Simulation summary

Si2 adsorbed on Ir(211) / rev-vdW-DF2 (remark: some starts fell apart, so it may be short-lived) / q_Bader(ads): 1.53 e / ΔΦ (after minus before adsorption) at one adsorbate per 1.09 nm²: -0.19 eV / harmonic ν_max of the adsorbate: 376 1/cm
(0001) surface of β-Si3N4 terminated by OH (6.0 nm⁻²) and NH (6.0 nm⁻²), etch step (*N)2(*NH)SiF + HF(g) → (*N)2SiF2···*NH2 (HF adding across the Si-N back bond (to *NH)), 1.50 nm² slab model / r2SCAN+rVV10 (remark: the surface is metastable, as it has a lower form; charges from the smooth valence density) / atoms-in-molecules charge on the reacting silicon atom in the transition structure: 3.14 e / atoms-in-molecules charge on the reacting nitrogen atom in the transition structure: -1.85 e / atoms-in-molecules charge on the reacting fluorine atom in the transition structure: -0.83 e / atoms-in-molecules charge on the reacting hydrogen atom in the transition structure: 0.55 e
Co(CO)2(NO)* → Co(CO)2* + NO* on Al/Co-terminated CoAl(110) / rev-vdW-DF2 / Co-N separation at the saddle point for the dissociating bond: 2.47 Å / absolute value of the transition-state imaginary frequency, frozen slab: 177 1/cm / net charge on the adsorbate at the saddle point (Bader partitioning): -1.48 e / ZPE correction to the forward barrier: -0.04 eV
hydroxylated monoclinic ZrO2(-111) surface (4.5 bridging OH/nm²), surface Zr atom (bonded to 6 O, and to N of the adsorbate; 1.2 Å below the adsorbate-free surface's top heavy atom) beside the adsorbed product of the step O-Zr(NEtMe)3* + H2O → O-Zr(NEtMe)2(OH)* + HNEtMe (earlier: Zr(NEtMe)4 binds at O-H and loses NEtMe as HNEtMe), coverage = 0.75/nm2 / PBEsol ΔSCF on r2SCAN+rVV10 geometries (remark: its lab check passed, but had no case like this; its calibration, in a metal, may not carry over; the product may have lower forms; less sure for a transition metal in a compound) / BE(Zr 3d5/2) relative to E_vac of the surface prior to adsorption (single-line experimental calibration): 185.93 eV
near-interfacial H_i defect in an a-HfO2/a-InGaZnO4 stack, distance to interface 1 = 1.7 Å, in a-HfO2, CN(O) = 1 at q = +1, CN(O) = 1 at q = -1 / HSE06 (remark: one site in one model; one charge is only metastable; the H stays a proton, with its electrons on the stack's own atoms; this method missed its lab check; includes rebonding) / configuration coordinate displacement ΔQ for the +1/-1 transition: 15.6 amu^½ Å
thermal ALD of Mo on Mo(110) from MoO2Cl2, then Al(CH3)3, doses: 10 Pa for 2 s then 100 Pa for 10 s, with 5 s purges / a mean-field microkinetic model on RPBE//rev-vdW-DF2 (worse than guessing on published processes) (remark: this model missed its lab check; saturation is unsure, as dense layers rebuild the surface; no growth of Mo; that may be false, as this functional puts deposition too far uphill) / net Mo atom uptake per ALD cycle at 100 °C: 0.00 atoms/nm² / net Mo atom uptake per ALD cycle at 200 °C: 0.00 atoms/nm²
low-density amorphous InGaZnO4 (mass density 5.53 g/cm³) containing an F_i defect, site of a threefold-coordinated fluoride anion at charge -1, F bound to Zn at 1.92 and 2.02 Å and In at 2.39 Å, EF at the bottom of the conduction band, ½F2 reference / HSE06 (remark: a learned potential made the glass; not checked against measurements; one site in one model) / defect formation energy E^f[X^q] for q = -1: -3.45 eV
cubic Rh in #225, suspended 0.64 nm diameter [100]-oriented nanowire, 9 atoms per period / r2SCAN (remark: this method missed its lab check on elements' work functions; magnetic here, unlike the bulk, perhaps spuriously) / Φ: 4.36 eV
AlHI on the mixed aluminum/iridium-terminated IrAl (110) surface / rev-vdW-DF2 (remark: a bond is so stretched that an adsorbate may be little more than its pieces; some starts fell apart, so it may be short-lived) / nearest surface Ir distance from adsorbate Al: 2.38 Å / nearest-neighbor distance from adsorbate Al to surface Al: 2.92 Å / nearest surface Ir distance from adsorbate H: 1.64 Å / adsorbate Al–I bond length: 2.47 Å
gaseous ZnEt(NEt2), name: (diethylamido)(ethyl)zinc / ωB97X-D3(BJ) / Zn–C distance (center to ligand): 1.942 Å / zinc–nitrogen distance: 1.825 Å / C–Zn–N angle: 178 deg
pair of neutral N and Re atoms in vacuum, lowest state found, head-on (180° c.m. scattering), c.m. energies / scalar-relativistic PBE0 (remark: not checked against measurements) / r_min at 300 eV: 0.661 Å / r_min at 1000 eV: 0.4612 Å / r_min at 3000 eV: 0.3111 Å
wurtzite ZnO, P_O defect, charge 0, spin 1/2, about C1 symmetry, nucleus: Zn with 3 O at 1.94 to 1.97 Å and 1 P at 2.27 Å, 2.27 Å from the atom with the most spin / r2SCAN on HSE06 geometries (remark: the isotropic part lacks core polarization) / isotropic part of the zinc-67 hyperfine coupling: 6.68 MHz / ⁶⁷Zn dipolar hyperfine coupling T (A∥ = a_iso + 2T): 5.57 MHz
an isolated pair of neutral Ne and I atoms, lowest electronic state found, head-on collision, by centre-of-mass energy / scalar-relativistic MP2 (remark: not checked against measurements) / r_min at 1 eV: 2.229 Å / r_min at 3 eV: 1.911 Å / r_min at 10 eV: 1.554 Å / r_min at 30 eV: 1.254 Å / r_min at 100 eV: 0.980 Å / r_min at 300 eV: 0.746 Å
gaseous Rh(acac)(cod), name: (acetylacetonato)(1,5-cyclooctadiene)rhodium / ωB97M-V//ωB97X-D3(BJ) (remark: not checked against measurements) / VIE: 7.08 eV / adiabatic ionization energy: 6.83 eV
bare α-quartz SiO2(0001), closed by siloxane bridges, recoil ejection of O from the surface, kick 50° from the outward normal at a random open azimuth to the O atom, which has 2 O-Si bonds to the surface and is outermost, 1.44 nm² cell at 0 K / r2SCAN molecular dynamics (remark: not checked against measurements; from the kinematics of one elastic head-on hit from behind, so not a sputtering threshold) / E_min for He ions to deliver the threshold recoil: 18.4 eV / E_min for Ne ions to deliver the threshold recoil: 11.9 eV / E_min for Ar ions to deliver the threshold recoil: 14.4 eV / E_min for Kr ions to deliver the threshold recoil: 21.8 eV / E_min for Xe ions to deliver the threshold recoil: 30.4 eV / threshold electron energy for knock-on ejection: 79.5 keV
rhombohedral Mo6SbS8 in #148, after r2SCAN structural relaxation / r2SCAN / ρ₀λ product along a (constant mean free path approximation): 67.7 ×10⁻¹⁶ Ω m² / ρ₀λ product along c (constant mean free path approximation): 25.6 ×10⁻¹⁶ Ω m² / ratio λ/⟨σ⟩ of mean free path to direction-averaged conductivity (constant λ): 43.7 ×10⁻¹⁶ Ω m²